DFT results

the gas-phase oxidative addition RhCp(CO) + Si2H6 → Rh(SiH3)2Cp(CO) was studied in ωB97X-D3(BJ), where its Hirshfeld (stockholder) charge of rhodium in the product equals 0.23 e.
MoO2Cl2 adsorbed on a full inhibitor layer of aniline (bound by aniline → C6H6N* + ½ H2; 1.9 per nm²), less one molecule per cell, on bare Ru(0001) surface (A = 1.57 nm², P = 10 Pa) was studied in transition-state theory on optB88-vdW//r²SCAN+rVV10 (remark: not checked against measurements; with estimated vibrations), where its log10 θ$_{eq}$ of the intact molecule at 400 °C, neglecting reactions equals 0.0.
Within optB88-vdW//rev-vdW-DF2, the reaction SiBrN(CH3)2* → SiN(CH3)2* + Br* on Si-terminated Mo3Si(110) (remark: the same calculation in rev-vdW-DF2 missed its lab check) is found to have an activation energy from the adsorbed reactant of 0.42 eV.
Reacted F2 (split into CH3F (with CH3 from the slab, with no bond to the surface) and F (on Si)) on α-cristobalite SiO2(101) with 4.9 Si-CH3 per nm² (coverage 0.61 per nm²) was studied in r²SCAN on r²SCAN+rVV10 geometries (remark: other products may be lower), where its change in vacuum level on adsorption (after minus before) equals 0.37 eV.